Relaxed structures from a DFT study of these cases:
- an O dangling bond (backed by two Hf) with added H near the interface of amorphous HfO2 on monolayer MoS2
- an O dangling bond (backed by two Hf) near the interface of amorphous HfO2 on monolayer MoS2

They can include metastable forms and reference structures, such as a clean host or a free molecule. Learned potentials proposed many of the starting structures, and made any amorphous part.

A periodic cell (H7Hf46Mo16O96S32, charge -1), relaxed in r2SCAN+rVV10:
197
Lattice="12.6898 0 0 0 10.9897 0 0 0 19.6023" pbc="T T T"
S 1.342 1.424 1.524
S 4.492 1.429 1.518
S 7.668 1.426 1.486
S 10.871 1.434 1.524
S 2.916 4.165 1.548
S 6.079 4.165 1.502
S 9.282 4.152 1.505
S 12.457 4.157 1.516
S 1.351 6.911 1.505
S 4.485 6.929 1.531
S 7.668 6.913 1.478
S 10.866 6.9 1.47
S 2.936 9.68 1.507
S 6.081 9.679 1.503
S 9.277 9.695 1.492
S 12.467 9.676 1.475
Mo 7.678 3.257 3.047
Mo 9.264 6.003 3.032
Mo 7.673 8.749 3.033
Mo 10.875 8.742 3.014
Mo 2.919 0.509 3.086
Mo 6.09 0.509 3.064
Mo 9.26 0.52 3.05
Mo 12.446 0.495 3.071
Mo 1.336 3.247 3.101
Mo 4.511 3.253 3.086
Mo 10.863 3.261 3.083
Mo 2.924 6.002 3.089
Mo 6.093 6.005 3.052
Mo 12.448 6 3.055
Mo 1.347 8.746 3.05
Mo 4.514 8.758 3.075
S 1.317 1.401 4.638
S 4.513 1.419 4.641
S 7.674 1.432 4.614
S 10.833 1.412 4.629
S 6.11 4.182 4.617
S 9.258 4.187 4.613
S 12.439 4.19 4.639
S 1.336 6.922 4.628
S 4.526 6.923 4.63
S 7.686 6.927 4.593
S 10.84 6.921 4.576
S 9.278 9.639 4.551
S 12.448 9.634 4.588
S 2.92 9.657 4.632
S 6.111 9.665 4.625
S 2.937 4.171 4.658
H 9.025 10.102 6.687
H 11.225 7.414 7.01
O 2.472 2.003 7.209
H 9.017 3.396 7.163
O 12.061 2.561 7.332
O 11.891 10.643 7.275
H 6.297 5.418 7.433
O 12.115 7.492 7.375
O 9.141 10.784 7.357
Hf 10.723 1.179 7.562
O 1.58 4.746 7.604
O 6.706 6.293 7.554
O 3.629 6.614 7.601
O 5.321 3.861 7.78
O 4.297 9.774 7.821
O 8.943 2.797 7.926
O 1.894 9.753 7.965
Hf 3.084 0.491 8.316
O 5.154 1.073 8.259
Hf 1.04 2.832 8.339
Hf 3.588 4.723 8.254
O 11.002 4.968 8.35
Hf 12.648 9.264 8.42
O 7.553 8.967 8.484
Hf 0.089 5.798 8.57
Hf 3.247 8.195 8.644
Hf 6.576 2.572 8.671
Hf 5.964 10.198 8.857
O 1.285 7.486 9.054
O 7.487 0.664 9.248
O 1.028 1.089 9.294
Hf 7.187 7.034 9.273
O 9.099 6.419 9.435
O 10.692 8.838 9.414
Hf 9.086 10.051 9.419
O 10.463 0.703 9.454
O 2.974 3.18 9.553
O 7.456 4.39 9.565
Hf 9.59 4.387 9.622
O 5.278 8.066 9.577
O 0.593 4.238 9.912
O 3.674 5.555 10.127
O 3.157 0.156 10.315
O 12.172 6.528 10.438
O 0.442 9.673 10.364
O 5.931 2.524 10.532
O 11.109 3.179 10.578
O 3.039 8.261 10.773
O 5.784 10.571 10.785
O 8.43 8.529 10.858
O 8.541 2.641 11.017
Hf 10.205 7.341 10.959
O 6.487 6.219 11.098
Hf 1.151 0.494 11.195
Hf 0.871 7.898 11.194
Hf 10.296 1.561 11.338
Hf 4.595 6.936 11.33
O 8.864 10.927 11.32
Hf 2.899 3.99 11.416
O 10.244 5.323 11.388
Hf 7.09 1.055 11.451
Hf 6.825 4.157 11.566
Hf 12.186 4.663 11.641
O 1.505 5.462 11.944
Hf 4.027 10.176 11.863
O 1.77 2.286 12.066
O 11.644 8.253 12.128
O 12.037 0.744 12.198
O 4.849 4.291 12.238
O 5.218 8.597 12.444
O 2.074 10.245 12.502
Hf 8.261 9.277 12.783
O 8.184 4.671 13.035
O 9.304 7.381 12.991
O 4.566 0.597 13.065
O 6.839 2.431 13.054
O 1.503 7.888 13.051
O 3.758 6.567 13.194
O 7.149 10.876 13.209
O 9.802 1.688 13.312
O 12.298 3.559 13.35
O 9.965 9.819 13.527
O 2.771 4.004 13.632
O 12.19 6.134 13.626
Hf 1.79 6.064 13.996
Hf 11.193 0.34 14.147
Hf 1.323 2.583 14.134
Hf 11.082 7.937 14.079
O 6.011 5.936 14.186
Hf 8.526 3.017 14.3
Hf 5.078 7.788 14.34
O 7.182 8.272 14.32
Hf 4.628 4.462 14.441
Hf 8.046 6.296 14.4
Hf 1.653 9.447 14.416
Hf 5.907 0.856 14.491
O 12.283 9.586 14.545
O 1.723 0.542 14.672
O 3.602 9.138 14.868
O 4.796 2.493 15.121
O 9.989 6.164 15.136
Hf 11.561 4.778 15.16
O 12.449 1.754 15.343
O 0.92 4.545 15.295
O 1.422 7.522 15.391
O 10.188 3.27 15.46
O 7.816 4.534 15.519
O 3.351 5.681 15.496
O 7.528 1.778 15.56
O 5.754 10.244 15.713
O 10.201 0.535 15.818
O 9.99 8.718 15.878
O 2.27 2.603 16.09
O 11.995 6.595 16.345
O 5.156 7.641 16.333
O 7.84 6.948 16.485
O 5.298 4.502 16.595
Hf 1.296 0.716 16.719
O 1.617 9.677 16.661
Hf 7.018 8.916 16.821
Hf 11.234 2.099 17.038
Hf 3.987 9.503 16.956
Hf 4.229 2.484 17.093
Hf 10.177 7.112 17.096
O 11.836 4.112 17.15
Hf 0.832 7.745 17.249
O 8.127 10.545 17.195
O 3.346 0.536 17.304
Hf 1.242 4.002 17.271
Hf 7.191 5.086 17.329
O 12.078 0.134 17.432
Hf 3.817 6.026 17.416
Hf 10.27 10.186 17.357
Hf 7.735 1.556 17.542
O 1.606 5.934 17.845
O 3.04 7.921 17.842
O 5.795 1.644 17.916
O 0.554 2.235 18.002
O 11.607 8.443 17.966
O 7.844 3.455 18.147
O 3.252 4.014 18.056
O 9.761 1.315 18.203
O 9.182 5.666 18.231
O 5.644 9.261 18.159
O 8.944 8.498 18.26
O 5.675 6.135 18.529
H 9.548 4.849 18.59
H 5.8 7.054 18.817
H 8.863 8.296 19.197

A periodic cell (H7Hf46Mo16O96S32, net moment 1 μB), relaxed in r2SCAN+rVV10:
197
Lattice="12.6898 0 0 0 10.9897 0 0 0 19.6023" pbc="T T T"
S 1.317 1.44 1.519
S 4.465 1.447 1.502
S 7.651 1.443 1.47
S 10.853 1.452 1.52
S 2.889 4.178 1.539
S 6.057 4.177 1.489
S 9.264 4.166 1.5
S 12.434 4.171 1.512
S 1.324 6.926 1.495
S 4.459 6.938 1.51
S 7.65 6.922 1.46
S 10.845 6.914 1.462
S 2.906 9.696 1.491
S 6.055 9.695 1.471
S 9.261 9.714 1.472
S 12.444 9.695 1.467
Mo 6.067 0.526 3.039
Mo 9.238 0.534 3.039
Mo 7.656 3.272 3.036
Mo 6.07 6.02 3.034
Mo 9.242 6.019 3.022
Mo 12.425 6.015 3.049
Mo 1.324 8.761 3.039
Mo 4.489 8.771 3.049
Mo 7.651 8.764 3.004
Mo 10.852 8.758 3.002
Mo 2.897 0.524 3.074
Mo 12.425 0.51 3.067
Mo 1.313 3.262 3.095
Mo 4.488 3.268 3.072
Mo 10.841 3.277 3.08
Mo 2.901 6.017 3.075
S 9.248 9.652 4.534
S 1.3 1.415 4.632
S 4.495 1.432 4.624
S 7.647 1.443 4.598
S 10.809 1.424 4.625
S 2.917 4.187 4.647
S 6.086 4.199 4.602
S 9.231 4.203 4.606
S 12.418 4.207 4.635
S 1.316 6.938 4.618
S 4.504 6.941 4.611
S 7.66 6.947 4.574
S 10.816 6.938 4.568
S 12.424 9.646 4.579
S 2.903 9.669 4.615
S 6.088 9.679 4.595
H 9.009 10.101 6.682
H 11.261 7.423 6.976
O 2.485 2.015 7.225
H 9.012 3.391 7.162
O 12.062 2.56 7.338
O 11.898 10.65 7.277
H 6.301 5.412 7.427
O 12.138 7.498 7.375
O 9.148 10.773 7.359
Hf 10.721 1.181 7.553
O 1.59 4.747 7.614
O 6.713 6.285 7.556
O 3.642 6.607 7.626
O 5.328 3.855 7.789
O 4.306 9.776 7.829
O 8.944 2.795 7.928
O 1.902 9.76 7.974
Hf 3.095 0.498 8.324
O 5.165 1.071 8.27
Hf 1.039 2.836 8.341
Hf 3.596 4.713 8.266
O 11.015 4.968 8.354
Hf 12.655 9.273 8.416
O 7.561 8.96 8.486
Hf 0.1 5.803 8.572
Hf 3.253 8.201 8.643
Hf 6.587 2.569 8.669
Hf 5.975 10.193 8.86
O 1.296 7.491 9.069
O 7.496 0.655 9.26
O 1.037 1.096 9.305
Hf 7.202 7.025 9.268
O 9.111 6.413 9.433
O 10.705 8.832 9.42
Hf 9.097 10.044 9.414
O 10.462 0.704 9.452
O 2.979 3.182 9.578
O 7.471 4.383 9.57
Hf 9.606 4.382 9.619
O 5.294 8.065 9.587
O 0.591 4.24 9.912
O 3.7 5.541 10.151
O 3.166 0.165 10.33
O 0.443 9.684 10.37
O 5.945 2.517 10.536
O 12.188 6.529 10.45
O 11.119 3.174 10.591
O 3.057 8.273 10.778
O 5.79 10.554 10.796
O 8.441 8.522 10.857
O 8.552 2.631 11.029
Hf 10.213 7.335 10.951
O 6.503 6.209 11.106
Hf 1.162 0.503 11.2
Hf 0.878 7.913 11.188
Hf 10.308 1.551 11.337
Hf 4.616 6.941 11.31
O 8.874 10.912 11.329
Hf 7.101 1.045 11.449
Hf 2.93 3.982 11.437
O 10.255 5.321 11.391
Hf 6.844 4.144 11.564
Hf 12.2 4.661 11.642
Hf 4.032 10.169 11.862
O 1.518 5.433 11.964
O 1.791 2.288 12.097
O 11.643 8.246 12.143
O 12.048 0.742 12.213
O 4.877 4.258 12.277
O 5.24 8.585 12.496
O 2.075 10.236 12.506
Hf 8.273 9.284 12.772
O 8.197 4.655 13.044
O 9.287 7.379 12.998
O 1.514 7.881 13.047
O 4.546 0.58 13.084
O 6.851 2.414 13.062
O 3.765 6.555 13.16
O 7.145 10.862 13.212
O 9.811 1.672 13.319
O 12.314 3.564 13.372
O 9.969 9.813 13.537
O 12.203 6.135 13.636
O 2.787 4.018 13.683
Hf 1.801 6.066 13.997
Hf 1.331 2.585 14.149
Hf 11.074 7.922 14.076
Hf 11.193 0.34 14.156
O 6.025 5.952 14.209
Hf 8.535 2.994 14.308
Hf 5.048 7.757 14.339
Hf 4.647 4.458 14.449
Hf 8.063 6.265 14.394
O 7.197 8.304 14.395
Hf 1.622 9.446 14.402
Hf 5.907 0.87 14.482
O 12.267 9.566 14.581
O 1.715 0.534 14.68
O 3.585 9.106 14.874
O 4.792 2.493 15.133
O 10.002 6.15 15.132
Hf 11.576 4.77 15.161
O 0.944 4.562 15.325
O 12.452 1.754 15.358
O 1.409 7.529 15.387
O 10.196 3.261 15.466
O 7.806 4.509 15.518
O 3.446 5.811 15.488
O 7.533 1.77 15.578
O 5.735 10.3 15.745
O 10.2 0.517 15.83
O 9.874 8.709 15.9
O 2.264 2.594 16.118
O 11.996 6.596 16.349
O 5.268 7.765 16.387
O 7.87 6.898 16.472
O 5.289 4.484 16.612
Hf 7.185 8.886 16.59
Hf 1.286 0.719 16.729
O 1.655 9.677 16.656
Hf 3.935 9.529 16.875
Hf 11.226 2.095 17.047
Hf 4.234 2.48 17.103
Hf 10.178 7.098 17.105
O 11.831 4.111 17.158
Hf 0.837 7.741 17.243
O 8.105 10.533 17.217
O 3.353 0.526 17.309
Hf 1.223 3.994 17.297
Hf 7.202 5.061 17.339
O 12.086 0.125 17.43
Hf 10.274 10.185 17.384
Hf 3.809 5.985 17.459
Hf 7.725 1.544 17.559
O 3.075 7.917 17.798
O 5.785 1.626 17.941
O 1.613 5.934 17.854
O 11.606 8.461 17.932
O 0.538 2.227 18.017
O 3.242 4.012 18.063
O 5.734 9.023 18.092
O 9.76 1.283 18.208
O 7.849 3.436 18.16
O 9.186 5.649 18.226
O 8.946 8.479 18.246
O 5.682 6.123 18.512
H 9.563 4.854 18.622
H 5.837 7.046 18.776
H 8.74 8.287 19.166

A periodic cell (H7Hf46Mo16O96S32, charge +1), relaxed in r2SCAN+rVV10:
197
Lattice="12.6898 0 0 0 10.9897 0 0 0 19.6023" pbc="T T T"
S 1.304 1.46 1.511
S 4.453 1.463 1.497
S 7.641 1.465 1.467
S 10.839 1.47 1.51
S 2.877 4.195 1.537
S 6.044 4.196 1.484
S 9.246 4.185 1.497
S 12.421 4.189 1.508
S 1.312 6.94 1.497
S 4.45 6.948 1.51
S 7.636 6.935 1.459
S 10.832 6.932 1.46
S 2.89 9.709 1.491
S 6.041 9.709 1.471
S 9.25 9.73 1.466
S 12.431 9.709 1.464
Mo 6.055 0.539 3.027
Mo 9.228 0.553 3.025
Mo 7.641 3.291 3.028
Mo 6.056 6.034 3.03
Mo 9.227 6.037 3.015
Mo 12.407 6.032 3.044
Mo 1.308 8.775 3.037
Mo 4.477 8.785 3.04
Mo 7.636 8.784 2.993
Mo 10.838 8.778 2.995
Mo 2.881 0.542 3.065
Mo 12.41 0.529 3.056
Mo 1.301 3.277 3.09
Mo 4.475 3.283 3.065
Mo 10.825 3.294 3.068
Mo 2.89 6.032 3.074
S 9.235 9.675 4.522
S 1.292 1.434 4.619
S 4.484 1.446 4.609
S 10.797 1.442 4.609
S 7.639 1.458 4.582
S 2.903 4.198 4.635
S 6.074 4.214 4.594
S 9.219 4.221 4.594
S 12.4 4.219 4.624
S 1.3 6.951 4.609
S 4.494 6.956 4.605
S 7.647 6.967 4.565
S 10.802 6.957 4.56
S 2.892 9.685 4.602
S 6.077 9.696 4.584
S 12.406 9.669 4.566
H 9.05 10.08 6.71
H 11.168 7.404 7.106
O 2.466 1.987 7.172
H 9.051 3.394 7.178
O 11.883 10.63 7.247
O 12.068 2.547 7.294
H 6.315 5.409 7.435
O 12.095 7.485 7.364
O 9.144 10.788 7.356
O 6.732 6.284 7.534
Hf 10.726 1.173 7.587
O 1.589 4.742 7.587
O 3.636 6.611 7.586
O 5.33 3.856 7.766
O 4.302 9.774 7.813
O 8.966 2.777 7.925
O 1.896 9.755 7.948
Hf 3.09 0.489 8.312
O 5.16 1.069 8.252
Hf 1.038 2.83 8.322
Hf 3.599 4.72 8.252
O 11.008 4.961 8.34
Hf 12.648 9.26 8.41
O 7.563 8.961 8.485
Hf 0.097 5.795 8.567
Hf 3.251 8.195 8.631
Hf 6.583 2.564 8.674
Hf 5.972 10.192 8.856
O 1.286 7.49 9.037
O 7.496 0.658 9.254
O 1.028 1.09 9.282
Hf 7.2 7.025 9.264
O 9.11 6.411 9.435
O 10.698 8.826 9.408
Hf 9.093 10.04 9.431
O 10.485 0.683 9.47
O 2.974 3.164 9.531
O 7.471 4.375 9.559
Hf 9.602 4.38 9.625
O 5.287 8.058 9.568
O 0.59 4.229 9.889
O 3.691 5.533 10.125
O 3.157 0.151 10.31
O 12.189 6.521 10.441
O 0.441 9.674 10.354
O 5.938 2.517 10.533
O 11.118 3.166 10.579
O 3.046 8.255 10.761
O 5.786 10.563 10.784
O 8.442 8.521 10.864
O 8.549 2.633 11.032
Hf 10.214 7.331 10.961
O 6.495 6.206 11.089
Hf 1.153 0.49 11.186
Hf 0.877 7.904 11.185
Hf 4.604 6.931 11.312
O 8.873 10.918 11.332
Hf 10.304 1.553 11.352
Hf 2.924 3.964 11.416
O 10.257 5.314 11.389
Hf 7.096 1.045 11.455
Hf 6.84 4.148 11.564
Hf 12.202 4.651 11.637
O 1.524 5.422 11.943
Hf 4.032 10.171 11.857
O 1.782 2.278 12.067
O 11.65 8.247 12.134
O 12.047 0.734 12.213
O 4.867 4.271 12.25
O 5.231 8.587 12.455
O 2.074 10.233 12.494
Hf 8.273 9.272 12.79
O 8.191 4.66 13.045
O 9.305 7.373 13.002
O 1.513 7.873 13.041
O 4.56 0.584 13.073
O 6.846 2.417 13.064
O 3.77 6.555 13.177
O 7.146 10.86 13.212
O 9.813 1.672 13.329
O 12.308 3.546 13.357
O 9.976 9.809 13.546
O 2.79 3.991 13.645
O 12.203 6.118 13.617
Hf 1.807 6.051 13.986
Hf 1.335 2.572 14.135
Hf 11.095 7.918 14.081
Hf 11.205 0.327 14.154
O 6.022 5.934 14.203
Hf 8.534 3.003 14.305
Hf 5.075 7.771 14.329
Hf 4.646 4.445 14.438
Hf 8.058 6.279 14.405
O 7.191 8.282 14.368
Hf 1.656 9.436 14.403
Hf 5.91 0.853 14.488
O 12.293 9.567 14.567
O 1.73 0.53 14.677
O 3.613 9.127 14.876
O 4.808 2.488 15.137
Hf 11.576 4.762 15.148
O 10.001 6.144 15.139
O 0.938 4.537 15.299
O 12.46 1.742 15.358
O 1.45 7.514 15.384
O 10.199 3.255 15.471
O 7.822 4.518 15.534
O 3.391 5.702 15.493
O 7.537 1.766 15.57
O 10.212 0.512 15.841
O 5.756 10.268 15.751
O 9.973 8.706 15.9
O 2.281 2.588 16.105
O 12.011 6.605 16.318
O 5.195 7.668 16.346
O 7.86 6.926 16.491
O 5.304 4.488 16.622
Hf 1.309 0.708 16.723
Hf 7.08 8.897 16.745
O 1.652 9.668 16.663
Hf 3.979 9.501 16.929
Hf 11.244 2.097 17.044
Hf 4.241 2.476 17.105
Hf 10.193 7.088 17.096
O 11.844 4.114 17.153
Hf 0.85 7.734 17.236
O 8.132 10.533 17.235
O 3.362 0.523 17.321
Hf 1.244 3.992 17.273
Hf 7.194 5.078 17.338
O 12.092 0.122 17.447
Hf 3.822 5.999 17.429
Hf 10.287 10.166 17.373
Hf 7.742 1.554 17.545
O 3.066 7.911 17.842
O 5.805 1.632 17.949
O 1.617 5.925 17.851
O 0.557 2.228 18.014
O 11.627 8.424 17.973
O 3.255 4.003 18.075
O 9.768 1.309 18.221
O 7.84 3.45 18.18
O 5.696 9.137 18.163
O 9.195 5.658 18.255
O 8.965 8.475 18.265
O 5.681 6.165 18.535
H 9.563 4.822 18.564
H 5.796 7.121 18.704
H 8.825 8.211 19.178

A periodic cell (H7Hf46Mo16O96S32, net moment 1 μB), relaxed in HSE06+D3(BJ):
197
Lattice="12.6898 0 0 0 10.9897 0 0 0 19.6023" pbc="T T T"
S 1.278 1.417 1.532
S 4.433 1.423 1.516
S 7.619 1.421 1.498
S 10.813 1.43 1.545
S 2.853 4.155 1.545
S 6.026 4.157 1.508
S 9.228 4.151 1.523
S 12.393 4.151 1.529
S 1.285 6.905 1.509
S 4.428 6.915 1.524
S 7.618 6.904 1.489
S 10.807 6.897 1.492
S 2.869 9.674 1.506
S 6.023 9.672 1.496
S 9.22 9.687 1.508
S 12.401 9.674 1.492
Mo 6.031 0.504 3.04
Mo 9.202 0.512 3.048
Mo 7.62 3.251 3.038
Mo 6.034 5.998 3.034
Mo 9.206 5.999 3.031
Mo 12.39 5.994 3.047
Mo 1.287 8.74 3.034
Mo 4.451 8.749 3.045
Mo 7.613 8.742 3.017
Mo 10.815 8.739 3.014
Mo 2.861 0.503 3.065
Mo 12.39 0.49 3.067
Mo 1.278 3.241 3.084
Mo 4.452 3.246 3.062
Mo 10.805 3.258 3.08
Mo 2.864 5.995 3.063
S 9.21 9.632 4.529
S 1.271 1.398 4.606
S 4.455 1.413 4.596
S 7.608 1.423 4.58
S 10.779 1.407 4.604
S 2.879 4.166 4.611
S 6.044 4.175 4.579
S 9.196 4.18 4.588
S 12.388 4.185 4.608
S 1.284 6.917 4.588
S 4.462 6.917 4.584
S 7.619 6.923 4.562
S 10.786 6.917 4.557
S 2.865 9.649 4.587
S 12.393 9.629 4.561
S 6.044 9.658 4.576
H 9.026 10.115 6.671
H 11.293 7.432 6.928
H 9.014 3.397 7.144
O 2.482 2.021 7.224
O 12.06 2.564 7.338
O 11.894 10.658 7.266
O 12.151 7.514 7.353
O 9.152 10.778 7.353
Hf 10.723 1.188 7.546
H 6.307 5.425 7.453
O 1.596 4.76 7.621
O 6.733 6.287 7.567
O 3.635 6.616 7.652
O 5.328 3.876 7.812
O 4.301 9.796 7.833
O 8.953 2.807 7.908
O 1.898 9.776 7.963
Hf 3.086 0.511 8.322
O 5.164 1.085 8.27
Hf 1.04 2.851 8.334
Hf 3.596 4.727 8.293
O 11.007 5.006 8.34
Hf 12.652 9.285 8.404
O 7.557 8.983 8.491
Hf 0.097 5.819 8.567
Hf 3.243 8.225 8.634
Hf 6.584 2.582 8.675
Hf 5.971 10.216 8.858
O 1.284 7.518 9.062
O 7.493 0.665 9.261
O 1.054 1.116 9.306
Hf 7.204 7.054 9.268
O 10.458 0.712 9.444
O 9.101 6.42 9.443
O 10.706 8.838 9.41
Hf 9.101 10.054 9.408
O 2.959 3.207 9.591
O 7.493 4.358 9.578
Hf 9.618 4.399 9.608
O 5.296 8.081 9.579
O 0.547 4.25 9.882
O 3.72 5.528 10.182
O 3.169 0.169 10.329
O 0.442 9.706 10.359
O 5.954 2.522 10.543
O 12.207 6.542 10.452
O 11.102 3.184 10.596
O 3.058 8.279 10.755
O 5.793 10.558 10.793
Hf 10.224 7.343 10.94
O 8.456 8.531 10.856
O 8.55 2.62 11.052
O 6.494 6.205 11.083
Hf 1.175 0.515 11.196
Hf 0.879 7.943 11.179
Hf 10.307 1.556 11.334
Hf 4.621 6.969 11.294
O 8.878 10.916 11.323
O 10.271 5.337 11.377
Hf 7.105 1.048 11.451
Hf 2.97 3.975 11.468
Hf 6.86 4.141 11.57
Hf 12.21 4.666 11.633
Hf 4.042 10.189 11.867
O 1.527 5.392 11.968
O 1.813 2.286 12.107
O 11.651 8.252 12.132
O 12.056 0.757 12.202
O 4.906 4.223 12.306
O 5.218 8.589 12.503
O 2.08 10.234 12.494
Hf 8.291 9.292 12.769
O 8.208 4.66 13.049
O 9.296 7.391 12.994
O 1.537 7.875 13.03
O 4.57 0.599 13.073
O 6.872 2.41 13.07
O 3.782 6.532 13.139
O 7.152 10.859 13.205
O 9.828 1.677 13.315
O 12.332 3.577 13.368
O 9.985 9.82 13.529
O 12.218 6.146 13.643
O 2.806 4.018 13.695
Hf 1.811 6.065 13.984
Hf 11.211 0.347 14.142
Hf 1.34 2.591 14.147
Hf 11.081 7.935 14.06
O 6.043 5.954 14.208
Hf 8.556 3.001 14.306
Hf 5.044 7.738 14.336
Hf 8.08 6.272 14.398
O 7.202 8.307 14.385
Hf 1.631 9.443 14.391
Hf 5.927 0.884 14.475
Hf 4.663 4.463 14.451
O 12.281 9.573 14.552
O 1.716 0.529 14.674
O 3.594 9.103 14.863
O 4.809 2.497 15.14
O 10.025 6.172 15.128
Hf 11.596 4.781 15.161
O 12.466 1.757 15.348
O 0.962 4.561 15.321
O 1.395 7.531 15.37
O 10.217 3.274 15.453
O 7.83 4.523 15.519
O 3.474 5.844 15.473
O 7.549 1.78 15.573
O 5.742 10.321 15.745
O 10.222 0.522 15.816
O 9.919 8.711 15.89
O 2.272 2.587 16.112
O 12.013 6.56 16.391
O 5.285 7.801 16.379
O 7.882 6.915 16.47
O 5.298 4.497 16.607
Hf 7.18 8.899 16.568
O 1.672 9.674 16.641
Hf 1.3 0.717 16.719
Hf 3.938 9.527 16.858
Hf 11.245 2.089 17.034
Hf 4.245 2.47 17.102
O 11.852 4.09 17.149
Hf 10.201 7.109 17.108
Hf 0.855 7.731 17.235
O 8.116 10.534 17.202
O 3.361 0.526 17.306
Hf 1.234 3.986 17.291
Hf 7.218 5.068 17.336
O 12.1 0.129 17.419
Hf 10.291 10.191 17.364
Hf 3.817 5.979 17.453
Hf 7.74 1.547 17.553
O 1.64 5.926 17.847
O 3.083 7.913 17.782
O 5.801 1.634 17.939
O 11.637 8.462 17.92
O 0.558 2.218 18.007
O 3.253 4.007 18.048
O 7.857 3.441 18.148
O 5.737 9.037 18.091
O 9.771 1.281 18.189
O 9.193 5.659 18.224
O 8.993 8.501 18.246
O 5.687 6.122 18.509
H 9.559 4.871 18.631
H 5.844 7.033 18.789
H 8.809 8.36 19.175
